DFT results

PBE+D3(BJ) predicts that corderoite (Hg₃S₂Cl₂) (I2₁3) (remark: without LO-TO splitting) has a highest zone-center phonon of 301 cm-1.
DFT-LDA gives ScSbSeTe₂ (R3m) (remark: without LO-TO splitting) a highest zone-center phonon of 245 cm-1.